Calculated properties

At the r2SCAN level, AgPdS2O8 (space group No. 2) shows a bulk modulus of 48 GPa.
At the r2SCAN level, MnLaSe3 (space group No. 62) shows a formation energy of -1.5 eV per atom.